formula	symmetry	case	theory	remark	result
PdTiGe (palladium titanium germanide)	No. 129	-	SevenNet-l3i5 (machine-learned potential)	doubtful: the cell is unstable against strain in DFT	elastic stiffness constant C11 107.2 GPa; elastic stiffness constant C12 71.68 GPa; elastic stiffness constant C13 115.4 GPa; elastic stiffness constant C33 241.1 GPa; elastic stiffness constant C44 -3.78 GPa
Li₂CuBi intermetallic	No. 225	-	PET-OMat-S (machine-learned potential)	-	elastic stiffness constant C11 25.69 GPa; elastic stiffness constant C12 47.12 GPa; elastic stiffness constant C44 34.24 GPa
SbVC2	R3m	-	PBE+D3(BJ)	doubtful: the cell is unstable against strain in DFT	elastic stiffness constant C11 225.2 GPa; elastic stiffness constant C12 93.17 GPa; elastic stiffness constant C13 9.30 GPa; elastic stiffness constant C33 47.36 GPa; elastic stiffness constant C44 -15.42 GPa
WRh intermetallic	No. 221	constrained to the WMo lattice	PET-OMat-S (machine-learned potential)	-	elastic stiffness constant C11 -44.21 GPa; elastic stiffness constant C12 331.9 GPa; elastic stiffness constant C44 32.85 GPa
Hg₂BiI (mercury bismuth iodide)	No. 156	-	SevenNet-0 (machine-learned potential)	-	elastic stiffness constant C11 15.42 GPa; elastic stiffness constant C12 23.70 GPa; elastic stiffness constant C13 24.98 GPa; elastic stiffness constant C33 45.23 GPa; elastic stiffness constant C44 -6.59 GPa
B2 NiSi	Pm-3m	-	SevenNet-l3i5 (machine-learned potential)	-	elastic stiffness constant C11 160.6 GPa; elastic stiffness constant C12 205.8 GPa; elastic stiffness constant C44 41.35 GPa
SnSbBr	No. 156	-	DFT-LDA	doubtful: the cell is unstable against strain in DFT	elastic stiffness constant C11 52.19 GPa; elastic stiffness constant C12 31.97 GPa; elastic stiffness constant C13 28.35 GPa; elastic stiffness constant C33 46.02 GPa; elastic stiffness constant C44 -13.03 GPa
Cs₂GeI₆	No. 225	constrained to the Cs₂SnI₆ lattice	DFT (PBE)	doubtful	elastic stiffness constant C11 5.38 GPa; elastic stiffness constant C12 6.73 GPa; elastic stiffness constant C44 3.00 GPa
SnCdSTe	No. 160	-	DFT (PBE)	-	elastic stiffness constant C11 64.60 GPa; elastic stiffness constant C12 30.21 GPa; elastic stiffness constant C13 11.08 GPa; elastic stiffness constant C33 15.08 GPa; elastic stiffness constant C44 0.57 GPa
K₅AgS₃ (potassium silver sulfide)	No. 189	-	SevenNet-l3i5 (machine-learned potential)	doubtful: the cell is unstable against strain in DFT	elastic stiffness constant C11 31.99 GPa; elastic stiffness constant C12 27.12 GPa; elastic stiffness constant C13 0.59 GPa; elastic stiffness constant C33 39.47 GPa; elastic stiffness constant C44 -0.25 GPa
CoCu intermetallic	No. 221	-	EAM (force field)	-	elastic stiffness constant C11 116.6 GPa; elastic stiffness constant C12 131.9 GPa; elastic stiffness constant C44 102.8 GPa
HfGeO₄	No. 115	-	MACE-MPA-0 (machine-learned potential)	-	elastic stiffness constant C11 271.6 GPa; elastic stiffness constant C12 268.9 GPa; elastic stiffness constant C13 64.07 GPa; elastic stiffness constant C33 162.7 GPa; elastic stiffness constant C44 -293.9 GPa
In2HfMnSi2	P-3m1	-	SevenNet-0 (machine-learned potential)	-	elastic stiffness constant C11 119.0 GPa; elastic stiffness constant C12 92.83 GPa; elastic stiffness constant C13 57.19 GPa; elastic stiffness constant C33 125.3 GPa; elastic stiffness constant C44 3.01 GPa
Li₄BiH₄ (lithium bismuth hydride)	No. 87	-	PET-OMat-S (machine-learned potential)	doubtful: it relaxed to a cell whose proportions differ from the given one's by over 8%	elastic stiffness constant C11 16.44 GPa; elastic stiffness constant C12 41.16 GPa; elastic stiffness constant C13 25.39 GPa; elastic stiffness constant C33 62.64 GPa; elastic stiffness constant C44 19.04 GPa
PbTiO₃ (lead titanium oxide)	No. 160	-	PET-OMAD-S (machine-learned potential)	doubtful: the cell is unstable against strain in DFT	elastic stiffness constant C11 238.9 GPa; elastic stiffness constant C12 90.65 GPa; elastic stiffness constant C13 55.16 GPa; elastic stiffness constant C33 190.4 GPa; elastic stiffness constant C44 -35.59 GPa
CoCu₂Sn intermetallic	No. 187	-	PET-OMat-S (machine-learned potential)	not the ground state	elastic stiffness constant C11 91.72 GPa; elastic stiffness constant C12 111.2 GPa; elastic stiffness constant C13 76.38 GPa; elastic stiffness constant C33 141.2 GPa; elastic stiffness constant C44 25.41 GPa
SrSnO₂ (strontium tin oxide)	No. 99	-	r²SCAN+rVV10	doubtful: the cell is unstable against strain in DFT	elastic stiffness constant C11 95.62 GPa; elastic stiffness constant C12 108.0 GPa; elastic stiffness constant C13 44.75 GPa; elastic stiffness constant C33 27.39 GPa; elastic stiffness constant C44 33.97 GPa
RbCuTiN₂ (rubidium copper titanium nitride)	No. 115	-	PET-OMat-S+D3(BJ) (machine-learned potential)	doubtful: the cell is unstable against strain in DFT	elastic stiffness constant C11 176.4 GPa; elastic stiffness constant C12 81.08 GPa; elastic stiffness constant C13 26.05 GPa; elastic stiffness constant C33 121.4 GPa; elastic stiffness constant C44 -13.83 GPa
In₂NSb	No. 115	-	DFT (PBEsol)	-	elastic stiffness constant C11 33.72 GPa; elastic stiffness constant C12 102.4 GPa; elastic stiffness constant C13 68.84 GPa; elastic stiffness constant C33 70.54 GPa; elastic stiffness constant C44 12.00 GPa
HfCrN₂ (hafnium chromium nitride)	No. 187	-	SevenNet-l3i5 (machine-learned potential)	-	elastic stiffness constant C11 -161.6 GPa; elastic stiffness constant C12 527.6 GPa; elastic stiffness constant C13 56.39 GPa; elastic stiffness constant C33 370.4 GPa; elastic stiffness constant C44 9.06 GPa
RbLiIBr	R3m	-	SevenNet-l3i5+D3(BJ) (machine-learned potential)	-	elastic stiffness constant C11 14.95 GPa; elastic stiffness constant C12 20.31 GPa; elastic stiffness constant C13 12.39 GPa; elastic stiffness constant C33 33.13 GPa; elastic stiffness constant C44 8.60 GPa
FePt intermetallic	No. 221	-	PET-OMat-S (machine-learned potential)	not the ground state	elastic stiffness constant C11 72.15 GPa; elastic stiffness constant C12 236.0 GPa; elastic stiffness constant C44 98.32 GPa
Cu₃FeSi₄ (copper iron silicide)	No. 146	-	PET-OMat-S (machine-learned potential)	-	elastic stiffness constant C11 133.4 GPa; elastic stiffness constant C12 131.5 GPa; elastic stiffness constant C13 111.1 GPa; elastic stiffness constant C33 178.9 GPa; elastic stiffness constant C44 34.77 GPa
MgRu₂ intermetallic	No. 227	-	SevenNet-0 (machine-learned potential)	-	elastic stiffness constant C11 163.7 GPa; elastic stiffness constant C12 170.8 GPa; elastic stiffness constant C44 43.07 GPa
In2AgZn	Fm-3m	on the lattice of Mg2AgZn	PET-OMAD-S (machine-learned potential)	-	elastic stiffness constant C11 109.4 GPa; elastic stiffness constant C12 135.8 GPa; elastic stiffness constant C44 12.67 GPa
LiScAuSn	F-43m	-	PET-OMat-S (machine-learned potential)	-	elastic stiffness constant C11 69.28 GPa; elastic stiffness constant C12 77.67 GPa; elastic stiffness constant C44 40.32 GPa
BeTe₃ (beryllium telluride)	No. 113	-	DFT (PBEsol)	doubtful: the cell is unstable against strain in DFT	elastic stiffness constant C11 48.12 GPa; elastic stiffness constant C12 59.69 GPa; elastic stiffness constant C13 18.28 GPa; elastic stiffness constant C33 24.99 GPa; elastic stiffness constant C44 3.39 GPa; Hill-averaged shear modulus GH 9.43 GPa
AgCu₂Pb intermetallic	No. 216	-	PET-MAD-S 1.6 (machine-learned potential)	-	elastic stiffness constant C11 81.20 GPa; elastic stiffness constant C12 95.49 GPa; elastic stiffness constant C44 -12.98 GPa
Na₂O (sodium oxide)	No. 224	constrained to the Ag₂O lattice	DFT (PBE)	-	elastic stiffness constant C11 38.93 GPa; elastic stiffness constant C12 54.33 GPa; elastic stiffness constant C44 10.89 GPa
Sr2MgWS6	I4/m	-	PET-OMAD-S (machine-learned potential)	-	elastic stiffness constant C11 95.52 GPa; elastic stiffness constant C12 44.14 GPa; elastic stiffness constant C13 51.80 GPa; elastic stiffness constant C33 112.2 GPa; elastic stiffness constant C44 -12.49 GPa
Cs₂AuCl₄ (cesium gold chloride)	No. 139	-	SevenNet-l3i5 (machine-learned potential)	-	elastic stiffness constant C11 23.08 GPa; elastic stiffness constant C12 9.73 GPa; elastic stiffness constant C13 7.19 GPa; elastic stiffness constant C33 25.71 GPa; elastic stiffness constant C44 0.13 GPa
Pb₂HgI₆ (lead mercury iodide)	No. 156	-	SevenNet-l3i5+D3(BJ) (machine-learned potential)	-	elastic stiffness constant C11 18.62 GPa; elastic stiffness constant C12 16.84 GPa; elastic stiffness constant C13 7.64 GPa; elastic stiffness constant C33 17.97 GPa; elastic stiffness constant C44 3.66 GPa